Simulation summary

We ran r2SCAN+rVV10 on the (001) surface of ZrSe2S (P21/m) and found that its surface energy σ is 0.2 J m-2.

We ran r2SCAN on a (116)-oriented surface of VFe4Co (P4/mmm) and found that its vacuum work function is 4.1 eV.

We ran r2SCAN on Sr3CuNb2O9 (C2/m) and found that its density ρ is 5.62 g/cc, its energy above the lowest-energy combination of other phases is 15 meV/atom and its atomization energy per atom is 6.05 eV per atom.

We ran r2SCAN on ThMg4Rh2 (P42/mnm) and found that its compression modulus is 73 GPa.

We ran r2SCAN on a (11-23)-oriented surface of λ-MoFe2 and found that its surface energy σ is 2.8 J m-2.

When BiAlTeO6 (P-31c) is calculated with r2SCAN+rVV10, the heat of formation is -1.9 eV per atom.

We ran r2SCAN on a (100)-oriented surface of rock salt lanthanum monoxide and found that its surface energy σ is 0.8 J m-2.

When La3B2N4 (Immm) is calculated with r2SCAN, quasi-harmonic to first order, the average linear CTE at 300 K (r2SCAN) is 7.9 10⁻⁶/K, the r²SCAN mean coefficient of linear thermal expansion (CLTE) between 300 and 1000 K is 9.05 10⁻⁶/K, the Grüneisen γ (300 K, r²SCAN) is 1.56 and the (∂P/∂T)_V at 300 K (r2SCAN) is 3.29 MPa/K.

When Ca2Sb2O7 (Imma) is calculated with Slack's formula on r2SCAN+U's elastic constants, the lattice thermal conductivity at 300 K from the Slack model is 13.3 W m-1 K-1.

We ran r2SCAN+rVV10 on Y10Sn3Te3 (P-62m) and found that its density ρ is 6.13 g/cc, its energy above the lowest-energy combination of other phases is 28 meV/atom, its atomization energy per atom is 4.86 eV per atom and its DOS at the Fermi level is 0.55 per eV per atom.

We ran r2SCANh on lithium hexatitanate (C2/m) and found that its heat of formation is -3.2 eV per atom.

We ran r2SCAN+rVV10 on LiZn2InTe4 (I-42m) and found that its largest principal value of the r2SCAN BTE lattice thermal conductivity tensor at 300 K is 7.14 W m-1 K-1.

When ZnAlAsSe (R3m) is calculated with r2SCAN, the calculated E_g is 2.0 eV.

When a (001)-oriented surface of YRhGe2 (Immm) is calculated with r2SCAN, the vacuum work function is 2.8 eV.

We ran r2SCAN on a (210)-oriented surface of Sc3TlB (Pm-3m) and found that its vacuum work function is 3.2 eV.

We ran HSE06 on Y3ScO6 (R-3) and found that its calculated E_g is 6.2 eV.